Sb2Se2Te, I-for-Te substitution in a sheet, at an equibiaxial in-plane strain of +1.5%, 1 of every 7 replaced
functional: HSEsol
theoretical largest gap near EF: 0.746 eV
theoretical energy separation between the highest filled and lowest empty states: 0.000 eV
total spin moment per cell: 1 μ_B
highest spin magnetic moment among all atomic sites: 0.028 μ_B

Ni3Te2(0 0 1) slab [P21/m], 15.2-Å-thick slab
functional: DFT-PBE
γ_surf: 0.6 J m⁻²

Sc3RuC4 [Immm]
functional: DFT-PBEsol
formation energy per atom: -0.6 eV per atom

SnSi3O8 [Cmmm], neutral Si vacancy (site 2 of 2), 24-atom cell, from the pure elements
functional: DFT-PBEsol
remark: doubtful: the cell isn't fully relaxed
ΔEf: 13.5 eV

SbPO4 [P21/m], two-dimensional (2D) nanosheet, 1 monolayer
functional: r²SCAN+rVV10
theoretical band-gap energy: 5.0 eV

PdIn [P4/mmm], neutral missing In atom, 32-atom simulation cell, +1% equibiaxial strain parallel to (001)
functional: DFT-PBE
DOS within ~0.4 eV of EF: 0.389 states/eV per atom

AuSn2 [Fm-3m], (111) surface, 11.6 Å film
functional: DFT-PBEsol
mean nearest-neighbour distance: 2.860 Å
vertical distance between the film's topmost and bottommost nuclei: 9.474 Å
minimum nearest-neighbour distance: 2.839 Å

fluorite-type LuH2 [Fm-3m], neutral C at an interstitial site, H-rich case, periodic cell with 24 atoms
functional: DFT (LDA)
remark: doubtful: it includes the strain energy of another functional's geometry
ΔEf: 1.4 eV

CuAl4 [I4/mmm]
functional: DFT-PBE
cell length a: 2.838 Å
cell parameter along the c axis: 19.05 Å

Pd5PtGe3 [Amm2]
functional: DFT-r2SCAN
mean atomic volume: 15 A^3/atom

FeCoPtNi [Pmmm]
functional: LAK
DOS within ~0.4 eV of EF: 0.461 states/eV per atom
degree of spin polarisation around EF: -48.92 %
highest spin magnetic moment among all atomic sites: 3.306 μ_B

Y2Sc2InN5 [C2/m], neutral N vacancy (next to 2 In, 1 Sc and 3 Y), 30-atom cell, from the pure elements
functional: DFT-PBE
ΔEf: 2.2 eV

Na2CdSnTe4 [I-42m], (100) surface, 4.1 Å film
functional: DFT (LDA)
remark: doubtful: it includes the strain energy of another functional's geometry
γ_surf: 0.3 J m⁻²

w-BN(11-20) slab, 5.1-Å-thick slab
functional: DFT-HSE06
ionization potential (IP): 7.5 eV

VSi2, thin (0001)-oriented layer, around 8 angstroms thick, outermost vanadium swapped out for tantalum
functional: DFT-PBEsol
mean nearest-neighbour distance: 2.498 Å
vertical height h between the lowest and highest atoms: 6.511 Å
nearest-neighbour distance from a substitution site to the rest of the slab: 2.526 Å

diamond cubic Si(1 1 1) slab, 15.7 Å thick hydrogen-passivated film
functional: DFT-HSE06
ionization potential (IP): 5.1 eV